First-principles data

NaPt2Al in P4/mmm by r²SCAN+rVV10 -> magnetic moment 0.00 μB per atom
Co5Pt7 in Cm by DFT (r2SCAN) -> magnetic moment 1.05 μB per atom
Cs18Ti4O17 in P-1 by MS2 -> magnetic moment 0.00 μB per atom
CaYGa2As3 in P3m1 by r²SCAN+rVV10 -> magnetic moment 0.00 μB per atom
PaV2Si2C in P4/mmm by DFT (PBEsol) -> magnetic moment 0.00 μB per atom
DyCu4Ag in F-43m by DFT (r2SCAN) (remark: 4f moments left out) -> magnetic moment 0.00 μB per atom; vs observed: saturation moment per atom = 1.47 μB (AuBe5 type, polycrystal, 4.2 K, extrapolated to infinite field, Faraday magnetization)
HgCdZn2Te4 in I-4 by r²SCAN+rVV10 -> magnetic moment 0.00 μB per atom
Li3BaCaPN4 in P2_1 by PBE0 -> magnetic moment 0.00 μB per atom
MgIn2Te4 in I-4 by r²SCAN+rVV10 -> magnetic moment 0.00 μB per atom
Ti8Ru13Ge7 in R3m by DFT (r2SCAN) (remark: the magnetic order is undecided) -> magnetic moment 0.08 μB per atom
CuPdTe2 in R3m by optB86b-vdW -> magnetic moment 0.00 μB per atom
LaSc2TlN in P4/mmm by DFT (r2SCAN) -> magnetic moment 0.00 μB per atom
LaY3N4 in Pmn2_1 by DFT (r2SCAN) -> magnetic moment 0.00 μB per atom
Hf2TaMoC4 in P6_3/mmc by DFT (r2SCAN) -> magnetic moment 0.00 μB per atom
Pd2OsTe6 in P-31m by r²SCAN+rVV10 -> magnetic moment 0.00 μB per atom
Cs12O3Te2 in P2_1/m by r²SCAN+rVV10 -> magnetic moment 0.00 μB per atom
SrTi(BO3)2 in R-3 by r²SCAN+rVV10 -> magnetic moment 0.00 μB per atom
Cs2Ir3Sb3 in P6_3/mcm by r²SCAN+rVV10 -> magnetic moment 0.00 μB per atom
Sc4CoRu3 in I4/mmm by DFT (r2SCAN) -> magnetic moment 0.00 μB per atom
Si3O3(PO4)2 in P-1 by r²SCAN+rVV10 -> magnetic moment 0.00 μB per atom
Pb2TeI2 in R-3m by HSE06+D3 -> magnetic moment 0.00 μB per atom
Gd2UO6 in P-3m1 by hybrid DFT (HSE06) -> magnetic moment 0.00 μB per atom
BeO in P6_3/mmc by r²SCAN+rVV10 -> magnetic moment 0.00 μB per atom
FeTiN2 in I4_1/amd by DFT (r2SCAN) -> magnetic moment 0.00 μB per atom